Computed values

With DFT (r2SCAN), we obtain for Ca5TeS4 [R-3m] a net magnetic moment μ of 0.00 μB per atom.
With hybrid DFT (HSE06), we obtain for SnMgCuLiS4 [#7] a net magnetic moment μ of 0.00 μB per atom.
Calculations on the lanthanum aluminum vanadium oxide La2AlVO6 [#12] with r²SCAN+U yield a net magnetic moment μ of 0.00 μB per atom.
With DFT (r2SCAN), we obtain for Co2N [Pnnm] a net magnetic moment μ of 0.00 μB per atom.
Calculations on the barium magnesium silicide BaMgSi [#129] with optB86b-vdW yield a net magnetic moment μ of 0.00 μB per atom.
Calculations on MgO (magnesia) with DFT (r2SCAN) yield a net magnetic moment μ of 0.00 μB per atom.
With hybrid DFT (HSE06), we obtain for InZnS2Cl [#81] a net magnetic moment μ of 0.00 μB per atom.
With r²SCANh, we obtain for the magnesium ruthenium tungsten oxide Mg11RuW12O48 [#3] a net magnetic moment μ of 0.00 μB per atom.
Calculations on Al2MgGeN4 [#65] with HSEsol yield a net magnetic moment μ of 0.00 μB per atom.
Calculations on LiAlSiO4 [P6422] with DFT (r2SCAN) yield a net magnetic moment μ of 0.00 μB per atom.
Calculations on Sc2AlN [C2/c] with DFT (r2SCAN) yield a net magnetic moment μ of 0.00 μB per atom.
With HSE06+D3, we obtain for the lithium lanthanum iron oxide LiLa2FeO6 [#148] a net magnetic moment μ of 0.00 μB per atom.
Calculations on the hafnium indium boride Hf5In2B8 [#187] with DFT (r2SCAN) yield a net magnetic moment μ of 0.00 μB per atom.
Calculations on ScMg2CaSrLiN4 [#11] with DFT (r2SCAN) yield a net magnetic moment μ of 0.00 μB per atom.
With DFT (PBEsol), we obtain for NbZnAlGe [I-4m2] a net magnetic moment μ of 0.00 μB per atom.
With DFT (r2SCAN), we obtain for Cu2SbS [P-3m1] a net magnetic moment μ of 0.00 μB per atom.
With DFT (r2SCAN), we obtain for NaLa2Zr2Ta3S10 [Amm2] a net magnetic moment μ of 0.00 μB per atom.
With DFT (r2SCAN), we obtain for the lead scandium hafnium nitride Pb6Sc7Hf8N12 [#12] a net magnetic moment μ of 0.00 μB per atom.
Calculations on Zr3In2N2 [P-3m1] with r²SCAN+rVV10 yield a net magnetic moment μ of 0.00 μB per atom.
Calculations on type-I clathrate Ge [Pm-3n] with DFT (r2SCAN) yield a net magnetic moment μ of 0.00 μB per atom.
With r²SCAN+rVV10, we obtain for MoIn22ScSe30S6 [#8] a net magnetic moment μ of 0.00 μB per atom.
With r²SCAN+rVV10, we obtain for the scandium chromium telluride ScCr6Te8 [#164] a net magnetic moment μ of 1.53 μB per atom.
Calculations on Ba3Ge2Si2Te [#11] with r²SCAN+rVV10 yield a net magnetic moment μ of 0.00 μB per atom.
With r²SCAN+rVV10, we obtain for the silver magnesium indium telluride AgMg2InTe4 [#121] a net magnetic moment μ of 0.00 μB per atom.
Calculations on BaRuP2O7 [P21/c] with r²SCAN+rVV10 yield a net magnetic moment μ of 0.00 μB per atom.
With DFT (PBEsol), we obtain for Zr [P63/mmc] a net magnetic moment μ of 0.00 μB per atom.
With DFT (r2SCAN), we obtain for the platinum copper silicide PtCu2Si3 [#194] a net magnetic moment μ of 0.00 μB per atom.
Calculations on the Ti-Au-Ga compound TiAuGa2 [#123] with DFT (r2SCAN) yield a net magnetic moment μ of 0.00 μB per atom.
Calculations on the samarium magnesium germanide Sm2MgGe2 [#65] with DFT (r2SCAN) (remark: 4f moments left out) yield a net magnetic moment μ of 0.00 μB per atom.
Calculations on TiFe5Si2 [R-3m] with DFT (r2SCAN) yield a net magnetic moment μ of 0.50 μB per atom.
With DFT (r2SCAN), we obtain for Gd2O3 (gadolinium(III) oxide) [#166] a net magnetic moment μ of 0.00 μB per atom.
Calculations on In2ZnSe2S2 [#216] with DFT (r2SCAN) yield a net magnetic moment μ of 0.00 μB per atom.